Calculated properties

PET-OMat-S (machine-learned potential) gives NiCo in #70 a V/N of 10.8 Å^3/atom.
rVV10 gives Hf₃Se₂S₃Te in #1 a V/N of 25.6 Å^3/atom.